DFT results

An O atom (bonded to 2 Ga and 1 Zn; 2.19 Å from the defect) at interstitial H (charge -1; as a hydroxyl; nearest metals Ga at 2.4 Å, Ga at 2.5 Å, Zn at 2.8 Å, Ga at 2.9 Å and Ga at 3.1 Å) in InGaZnO4 in the amorphous state was studied in LAK on r2SCAN geometries (remark: such values missed their lab check; a learned potential made the glass; metals trap two of the electrons, and in HSE06 such forms are almost never as stable as charge +1), where its ¹⁷O C_Q equals 5.17 MHz.